| compound | space group | system | functional | result |
|---|---|---|---|---|
| tetragonal Cu4Ge | P4/nbm | - | DFT-HSE06 | formation energy 0.14 eV per atom |
| CsAgBr2Cl | I4/mmm | - | DFT-r2SCAN | volume 31.1 Å³ per atom |
| RhCo2Ni2Al5 | P4/mmm | - | HISS | theoretical band gap 0.00 eV |
| hexagonal PdZn2Al | P63/mmc | - | DFT-HSE06 | density of states within about 0.2 eV of the Fermi level 0.192 states/eV per atom |
| Cu2CdGeSe2Te2 | C2 | -1.6% biaxial strain in the (010) plane | DFT-HSE06 | volume 25.6 Å³ per atom |
| monoclinic InAlCl6 | C2 | - | r²SCAN+rVV10 | formation energy -1.63 eV per atom |
| trigonal MgCdTe2 | P-3m1 | - | MACE-MPA-0 (machine-learned potential) | shear modulus (Hill average) 13.88 GPa; Young's modulus (Hill average) 38.03 GPa; elastic constant C11 71.10 GPa; elastic constant C12 40.42 GPa; elastic constant C13 33.97 GPa; elastic constant C33 81.00 GPa |
| Cs2Zn2SbP | P-6m2 | P-6m2 order with 0% unlike pairs | DFT-PBEsol | volume 31.7 Å³ per atom |